r2SCAN run on Ag2 Cd1 Ge1 Se3 Te1 [Cm, no. 8], +1.6% biaxial strain parallel to (010), zero out-of-plane strain (remark: without LO-TO splitting) finished: top zone-centre optical mode = 251 cm-1
PBEsol run on Ge4 Mn1 S2 Se3 [R3m, no. 160] (remark: not the ground state; without LO-TO splitting) finished: top zone-centre optical mode = 246 cm-1
MACE-MPA-0 (machine-learned potential) run on Ag1 Ba2 Cu1 [R3m, no. 160], -3% biaxial strain parallel to (11-20), zero out-of-plane strain (remark: without LO-TO splitting) finished: top zone-centre optical mode = 137 cm-1
r2SCAN run on Co2 Ni1 Pt1 [I4/mmm, no. 139], biaxial ε∥ = -1%, (100) plane (remark: without LO-TO splitting) finished: top zone-centre optical mode = 265 cm-1